Calculated properties

compound, space group, theory, result
Ga9Ni4Sc11, "Cmmm, no. 65", r²SCAN, electron occupation of the 3d subshell per scandium atom 1.9; occupied Sc 3d band centre relative to EF -1.99 eV; electron occupation of the 3d subshell per nickel atom 8.8; occupied Ni 3d band centre relative to EF -2.34 eV; electron occupation of the 4s subshell per gallium atom 1.2; occupied Ga 4s band centre relative to EF -6.68 eV
MoNb2Te6, "C2/m, no. 12", r²SCAN+rVV10, electron occupation of the 5p subshell per tellurium atom 4.1; occupied Te 5p band centre relative to EF -3.04 eV
Au4SiBi, Cmcm, r²SCAN, electron occupation of the 5d subshell per gold atom 9.7; occupied Au 5d band centre relative to EF -4.90 eV; electron occupation of the 3p subshell per silicon atom 3.0; occupied Si 3p band centre relative to EF -4.45 eV; electron occupation of the 6s subshell per bismuth atom 2.0; occupied Bi 6s band centre relative to EF -11.08 eV
AlBa2PuS5, "Cmc2_1, no. 36", r²SCAN+rVV10, electron occupation of the 5p subshell per barium atom 6.0; VBM-referenced center of mass of the occupied Ba 5p partial DOS -12.93 eV; electron occupation of the 3p subshell per aluminum atom 1.6; electron occupation of the 6d subshell per plutonium atom 2.1; electron occupation of the 5f subshell per plutonium atom 5.3; VBM-referenced center of mass of the occupied Pu 5f partial DOS -0.63 eV
AlLiPdSc, "F-43m, no. 216", r²SCAN, electron occupation of the 3d subshell per scandium atom 1.8; occupied Sc 3d band centre relative to EF -1.76 eV; electron occupation of the 4d subshell per palladium atom 9.3; occupied Pd 4d band centre relative to EF -3.55 eV; electron occupation of the 3p subshell per aluminum atom 2.8; occupied Al 3p band centre relative to EF -1.96 eV
B2Fe5MoTi2, "P4/mbm, no. 127", r²SCAN, electron occupation of the 2p subshell per boron atom 2.7; occupied B 2p band centre relative to EF -4.43 eV
Ga5LaSc4, "P4/mmm, no. 123", r²SCAN, electron occupation of the 4s subshell per gallium atom 1.2; occupied Ga 4s band centre relative to EF -6.54 eV; electron occupation of the 4p subshell per gallium atom 2.3; occupied Ga 4p band centre relative to EF -2.47 eV
C4H3FN2O2, "P2_1/c, no. 14", r²SCAN+rVV10, electron occupation of the 2p subshell per nitrogen atom 3.6; VBM-referenced center of mass of the occupied N 2p partial DOS -5.99 eV; electron occupation of the 2p subshell per fluorine atom 5.2; VBM-referenced center of mass of the occupied F 2p partial DOS -5.91 eV